{"formula": "CsRbNiC2", "sg": "P-6m2", "xc": "MACE-MPA-0 (machine-learned potential)", "formation energy [eV/atom]": 0.13}
{"formula": "LiNaAl2Se4", "sg": "I-42m", "xc": "r²SCAN", "formation energy [eV/atom]": -1.19}